Simulation summary

La2SiB7 (Pmc2_1, #26) by r2SCAN -> formation enthalpy -0.63 eV per atom
Hf5Sc2O13 (P1, #1) by r2SCAN -> formation enthalpy -3.77 eV per atom
Mg3Zn2As2Te2 (P-4m2) by r2SCANh -> formation enthalpy -0.68 eV per atom
GaMgLi2 (Fm-3m, #225) by PBE -> formation enthalpy -0.21 eV per atom
IrTeI (P2_1/c, #14) by r2SCAN+rVV10 -> formation enthalpy -0.13 eV per atom
VTl2NaSe4 (I-4, #82) by r2SCAN+rVV10 -> formation enthalpy -0.70 eV per atom
MnBi2O6 (P4_2/mnm, #136) by r2SCAN+U -> formation enthalpy -1.30 eV per atom
Ti2EuNaO6 (P1, #1) by r2SCAN -> formation enthalpy -3.11 eV per atom
Nb2S (P4/nmm, #129) by r2SCAN+rVV10 -> formation enthalpy -0.79 eV per atom
Ga3NbZr2Sc2 (I4/m, #87) by PBE -> formation enthalpy -0.50 eV per atom
Cs6FeMo2O10 (P-1) by r2SCAN+U -> formation enthalpy -1.98 eV per atom
Mn7O6F2 (P2/m, #10) by r2SCAN+U -> formation enthalpy -2.07 eV per atom